Compound; Space group; System; Theory; Remark; Average outward breathing displacement of the defect's nearest neighbours [Å]; max. displacement of host atoms [Å]
trigonal Mo₄S₅Se₃; P3m1; neutral vacancy on the S sublattice (site 4 of 5), 36-atom supercell; PBE+D3(BJ); -; 0.001; 0.078
L12 Ir₃V; -; neutral antisite Ir on the vanadium sublattice, 32-atom supercell; DFT (r2SCAN); -; 0.017; 0.017
trigonal HgCd₅S₅Se; P3m1; neutral vacancy on the S sublattice (site 2 of 5), 36-atom supercell; DFT (PBEsol); -; -0.363; 1.160
wurtzite AlN; P63mc; neutral N vacancy, under +1% of biaxial strain in the (0001) plane, 36-atom cell; DFT (PBEsol); -; -0.027; 0.045
orthorhombic Hf₂AgLaO₆; Pmn2₁; neutral vacancy on the Ag sublattice, 40-atom supercell; DFT (PBE); -; 0.076; 0.127
In3PSb2; P3m1; neutral Sb vacancy (site 1 of 2), 24-atom cell; DFT (PBE); -; -0.215; 0.991
4H-SiC; P6₃mc; neutral vacancy on the C sublattice (site 1 of 2), 72-atom supercell; DFT (PBE); -; -0.011; 0.041
orthorhombic GeSi₅; Cmc2₁; neutral vacancy on the Si sublattice (site 5 of 5), 36-atom supercell; DFT (r2SCAN); -; -0.071; 0.457
monoclinic W₃NbS₄Se₄; Pm; neutral antisite Se on the W sublattice (next to 2 S and 4 Se), 24-atom supercell; PBE+D3(BJ); -; 0.092; 0.177
trigonal SnPb₂S₂Te; P3m1; neutral antisite S on the Sn sublattice, 24-atom supercell; DFT (PBE); -; 0.098; 0.216
monoclinic Al₂PAs; Pm; neutral vacancy on the Al sublattice (site 2 of 6), 24-atom supercell; DFT (r2SCAN); doubtful: the cell, or its vacuum, may be too small for this result; 0.206; 0.810
tetragonal CdS; I4/mmm; neutral vacancy on the Cd sublattice, 32-atom simulation cell, +3% equibiaxial strain parallel to (001); DFT (PBEsol); -; 0.159; 0.189
tetragonal Zn₂STe; P4̄m2; neutral vacancy on the S sublattice, 32-atom supercell; DFT (PBE); -; 0.114; 0.746
stishovite (SiO2); P42/mnm; neutral Si vacancy, 24-atom cell; DFT (PBEsol); -; 0.107; 0.136
trigonal SnTiS₃Se; P3m1; neutral vacancy on the Se sublattice, 24-atom supercell; r2SCAN+D3(BJ); -; -0.044; 0.647
monoclinic Ga₅PAs₄; Cm; neutral antisite As on the Ga sublattice (site 4 of 5), 30-atom supercell; DFT (PBE); -; 0.120; 0.153
monoclinic Ge₃SSeTe; Cm; neutral antisite Se on the Te sublattice, 24-atom supercell; DFT (PBEsol); -; -0.074; 0.146
trigonal Nb₂TaTiN₄; P3m1; neutral vacancy on the Ti sublattice, 32-atom simulation cell, +1.5% equibiaxial strain parallel to (0001); DFT (PBEsol); -; 0.074; 0.082
B2 GaNi; -; neutral vacancy on the Ni sublattice, 32-atom supercell; DFT (PBE); -; -0.064; 0.064
monoclinic ZnCd₂MgS₄; Pm; neutral vacancy on the S sublattice (next to 1 Cd, 1 Mg and 2 Zn), -1.2% biaxial strain in the (001) plane ({10-10} of the parent hexagonal lattice), 32-atom supercell; DFT (PBEsol); -; -0.177; 0.944
monoclinic TiSi₃O₈; P2/m; neutral vacancy on the Ti sublattice, 48-atom supercell; DFT (PBEsol); -; 0.069; 0.274
triclinic SiGe; P1; neutral vacancy on the Ge sublattice (site 6 of 6), 36-atom supercell; DFT (PBE); -; -0.292; 0.466
cubic W₂RbO₆; Fm3̄m; neutral vacancy on the W sublattice, 36-atom supercell; DFT (PBEsol); -; 0.140; 0.168
RhCoPtAl3; P4mm; neutral Rh-on-Pt antisite, 24-atom cell; DFT (PBE); -; -0.012; 0.029